[DFT-r2SCAN] low-density a-InGaZnO4 (ρ = 4.75 g/cm³), O atom (bonded to 3 In; 3.23 Å from the defect) at an O vacancy holding one H (charge -1; as H on metal; the missing O was bonded to 2 In, 1 Ga and 1 Zn; nearest metals Zn at 2.1 Å, Ga at 2.2 Å, In at 2.6 Å, Ga at 3.2 Å and In at 3.2 Å) (remark: not checked against measurements; a learned potential made the glass; it may ionize in a larger cell; metals trap two of the electrons, and in HSE06 such forms are almost never as stable as charge +1; includes a lasting rearrangement of the glass; without the cell's charged background, about 0.2 eV higher per unit of positive charge; with the core hole its sign may differ): O 1s BE shift (initial state only) vs. mean O BE of the defect-free film = 0.11 eV, initial-state O 1s core-level binding energy shift relative to the same atom in the defect-free structure = 0.18 eV